Calculated properties

Compound; Space group; Method; Remark; Electron effective mass [electron masses]
ScAl4Sb3P2; P1; DFT (r2SCAN); doubtful; 0.60
trigonal PSCl; P3m1; HSE06+D3(BJ); -; 0.70
monoclinic CdPSeO2; C2/m; r2SCAN+D3(BJ); -; 0.31
orthorhombic PbAsO2I; Cmcm; DFT (r2SCAN); doubtful: two programs disagree under PBEsol; 0.33
rhombohedral AgRhS2; R-3m; DFT (LDA); -; 0.26
LaYV2O8; I-4m2; DFT (LDA); -; 1.07
Hf2N2Se; Immm; DFT (r2SCAN); doubtful; 0.45
NaLiV2S4; P-3m1; DFT (r2SCAN); -; 0.89
Li3CuCl4; R3m; vdW-DF2; -; 0.50
monoclinic ordered Pb2MgS1.5Se1.5; C2/m; r2SCAN-L; doubtful; 0.25
tetragonal LaAuOSe; P4/nmm; MS1; -; 0.23
rhombohedral ordered In0.6Ga0.4As0.8P0.2; R3m; DFT (r2SCAN); doubtful: the gap is so narrow that the bands may be inverted; 0.02